First-principles data

| compound | system | theory | remark | shortest H-O bond length between adsorbate and surface [Å] |
|---|---|---|---|---|
| atomic H adsorbed on fluorinated bixbyite In2O3(111), with 10.1 F per nm² | coverage 0.56 per nm² | r2SCAN+rVV10 | a self-trapped state could be lower; the gap nearly closes, so it's sensitive to the cell and method; one of several forms of this termination | 0.99 |
| atomic H adsorbed on fluorinated anatase TiO2(101), with 5.2 terminal F and 5.2 bridging F per nm² | coverage 0.86 per nm² | r2SCAN+rVV10 | a self-trapped state could be lower; the gap nearly closes, so it's sensitive to the cell and method | 0.98 |
| atomic H adsorbed on TiN(111), with a full layer of O in the places of the next N, and H on one O in three | coverage 1.08 per nm² | vdW-DF2 | an idealized termination; at best metastable, as a reacted form is lower in r2SCAN+rVV10 | 0.97 |
| adsorbed H atom on amorphous HfO2 (6.7 OH/nm²) | coverage 0.84 per nm² | r2SCAN+rVV10 | one small patch, and a learned potential made the glass | 0.96 |